Simulation summary

- CdAs2 (cadmium diarsenide) (No. 98), +1.6% [001] uniaxial strain, lateral dimensions fixed: PET-OMAD-S (machine-learned potential) (remark: without LO-TO splitting) ω_max(Γ) 244 cm-1